First-principles data

Compound	Space group	Case	Theory	Remark	Mean Fermi velocity [×10⁵ m/s]
hexagonal LuIr3B2	No. 191	crystal structure from r2SCAN	DFT (PBEsol)	-	5.95
monoclinic Pt5Se4	No. 14	crystal structure from r2SCAN, cell edges b, a, c in order of increasing length	DFT (PBEsol)	-	5.32
tetragonal IrSn4	No. 142	crystal structure from r2SCAN	r²SCAN + SOC	-	6.11
orthorhombic HfOsSi	No. 46	after r2SCAN structural relaxation, unit cell with c < a < b	r²SCAN + SOC	-	3.86
orthorhombic IrSi	-	crystal structure from r2SCAN, cell edges b, a, c in order of increasing length	DFT (PBEsol)	the lattice has imaginary phonons at 295 K in one or more functionals	4.71
tetragonal LaPd2Sb2	No. 129	crystal structure from r2SCAN	LAK	-	6.75
tetragonal LuAu2	No. 139	crystal structure from r2SCAN	r²SCAN + SOC	-	8.29
hexagonal Hf3Cu4Ge2	No. 189	crystal structure from r2SCAN	r²SCAN + SOC	-	3.38
tetragonal Zr2Au2In	No. 127	crystal structure from r2SCAN	r²SCAN + SOC	-	4.35
orthorhombic LuPtGe	No. 62	crystal structure from r2SCAN, cell edges b, a, c in order of increasing length	DFT (PBEsol)	-	5.92
monoclinic Cu5Sn2Te7	No. 5	r2SCAN-relaxed structure, b < c < a	r²SCAN + SOC	without dispersion, so weakly bound layers or chains may lie too far apart	4.23
LaMgGa	P-62m	r2SCAN structure	r2SCAN meta-GGA	-	3.14
NbBe2	Fd-3m	r2SCAN structure	LAK	-	3.87
orthorhombic Y2Ir3Si5	No. 72	after r2SCAN structural relaxation, unit cell with c < a < b	HSE06 hybrid DFT	-	4.39
Ni2In-type Zr2Al	-	crystal structure from r2SCAN	r2SCAN meta-GGA	-	3.91
La3TiBi5	P63/mcm	r2SCAN structure	r²SCAN + SOC	without dispersion, so weakly bound layers or chains may lie too far apart	5.32
orthorhombic LaZn4	No. 63	after r2SCAN structural relaxation, unit cell with c < a < b	DFT (PBEsol)	-	4.62
orthorhombic CaAuSn	No. 44	r²SCAN geometry, a < b < c setting	HSE06 hybrid DFT	-	7.42
hexagonal In2Bi	No. 194	crystal structure from r2SCAN	LAK	without dispersion, so weakly bound layers or chains may lie too far apart	11.0
cubic LiRhIn2	No. 225	crystal structure from r2SCAN	r²SCAN + SOC	-	9.70
tetragonal Lu2Pd2Pb	No. 127	crystal structure from r2SCAN	LAK	-	6.72
rhombohedral Pd7P3	No. 148	crystal structure from r2SCAN	r2SCAN meta-GGA	-	3.99
Ir3Ge7	Im-3m	r2SCAN structure	HSE06 hybrid DFT	its Fermi surface is small, so slight doping could change this greatly	4.13
tetragonal Nb4CoSi	No. 124	crystal structure from r2SCAN	LAK	-	2.48